First-principles data

According to mBEEF, a (100)-oriented MnAlGe surface (space group #62) (12.4-Å-thick slab) has a net magnetization of 0.88 Bohr magnetons per atom.
According to r²SCAN, Fe5Co3PdNi (space group #99) (remark: doubtful: it relaxed to a cell whose proportions differ from the given one's by over 8%) has a net magnetization of 2.21 Bohr magnetons per atom.
According to r²SCAN, Fe5Sn (space group #10) has a net magnetization of 2.08 Bohr magnetons per atom.
According to DFT-LDA, MnCo4Ni2 (space group #8) has a net magnetization of 0.66 Bohr magnetons per atom.
According to GGA-PBEsol, a (100)-oriented EuAu2Ge2 surface (space group #139) (8.8-Å-thick slab) has a net magnetization of 1.38 Bohr magnetons per atom.
At the GGA-PBEsol level, a (100)-oriented NpRu2Si2 surface (space group #139) (4.1-Å-thick slab) shows a net magnetization of 0.69 Bohr magnetons per atom.
At the GGA-PBEsol level, the (110) surface of V5MnFe4 (space group P4/mmm) (8.0 Å film) shows a net magnetization of 0.00 Bohr magnetons per atom.
At the r²SCAN level, the (100) surface of FeNi6 (space group I4/mmm) (3.7 Å film) (remark: doubtful) shows a net magnetization of 1.20 Bohr magnetons per atom.